Computed values

crystal & space group & case & method & remark & ΔE relative to the R-3 ordered structure (73% unlike pairs) [meV per atom] \\
\hline
rhombohedral LaPb$_{2}$TaO$_{6}$ & R3, No. 146 & R3 site ordering, fraction of unlike pairs = 59% & LAK & doubtful: it includes the strain energy of another functional's geometry & 21.99 \\